a Ga vacancy near the interface of Al2O3 on GaN(0001) (d = 0.8 Å from interface 1 into GaN, (0001) Ga-face of GaN abutting Al2O3, NN: 3 N + 1 O) was studied in r²SCAN (remark: one site in one model; the defect moves or rebonds away from this site; includes a wider rearrangement of the stack; not converged with the cell's size; the same calculation in HSE06 missed its lab check), where its Hubbard U of the defect level, U_eff, with q = +3 as the middle charge state equals 1.29 eV and its Hubbard U of the defect level, U_eff, with q = +2 as the middle charge state equals 0.50 eV.
an oxygen vacancy close to the interface between amorphous Al2O3 and (-201) β-Ga2O3 (a-Al2O3 side, 3.4 Å from interface 2, site with 3 Al nearest neighbors) was studied in HISS (remark: one site in one model; a nearby site is lower; a lower state of another sort isn't counted; a lower structure may be missing; the same calculation in HSE06 missed its lab check), where its Hubbard U of the defect level, U_eff, with q = +1 as the middle charge state equals -0.83 eV.
O at an interstitial site in amorphous In-Ga oxide (In:Ga = 2:1 at. ratio) (at a site where it rests at charge 0 as a peroxide ion, with O bonded to In at 2.18 Å, In at 2.23 Å, In at 2.26 Å, and O bonded to In at 2.17 Å, In at 2.43 Å, In at 2.56 Å) was studied in r²SCAN (remark: a learned potential made the glass; not checked against measurements, and a related check on crystals missed; a single hole may be bound too weakly; one site in one model), where its effective correlation energy U equals -0.57 eV.
molecular O2 at an interstitial site in a-InGaZnO4 with a reduced density of 5.24 g/cm³ (void-adjacent site where it sits as triplet O2 in charge state 0, neither O bonded to a metal) was studied in DD-PBE0 (remark: a learned potential made the glass; not checked against measurements, and a related check on crystals missed; one site in one model; includes a lasting rearrangement of the glass), where its effective correlation energy U equals -0.58 eV.